Computed values

compound  space group  functional  calculated smallest direct gap [eV]
InLaS2  R-3m, No. 166  DFT-PBEsol  1.737